According to HISS, the point defect V(Ni)^0 in cubic intermetallic YNi4In (space group F-43m, #216) (24-atom simulation cell) has a density of states within about 0.4 eV of the Fermi level of 0.426 states/eV per atom.
According to r2SCAN meta-GGA, the (110) surface of monoclinic Tl4ZrTe4 (thallium zirconium telluride) (space group C2/m, #12) (12.1-Å-thick slab) has an ionization energy of 4.74 eV.